First-principles data

[r2SCAN0] tetragonal K2MgNiF6 (P4/mmm) (remark: doubtful: it includes the strain energy of another functional's geometry): enthalpy of mixing ΔH_mix from the Pm-3m end members KNiF3 and KMgF3 = -2.426 meV per atom